According to DFT (r2SCAN), S migration by the interstitial mechanism in Ni2Si [Pnma] (at the highest saddle for diffusion along [010], S next to 6 Ni and 3 Si, host Si displaced off the lattice sites) has a shortest S-Ni distance of 2.01 Å, a shortest S-Si distance of 2.06 Å, a distance of S from the nearest ideal Si site (a vacated one) of 1.25 Å and a length of S's hop of 1.85 Å. According to RPBE, interstitial S in Ni [Fm-3m] (ferromagnetic, most stable site, S next to 6 Ni) has a shortest S-Ni distance of 2.04 Å and a distance of S from the nearest ideal Ni site of 1.78 Å.